## Fe12NiPd3 [Pm-3m]
AM05 results
magnetization M: 2.20 μ_B/atom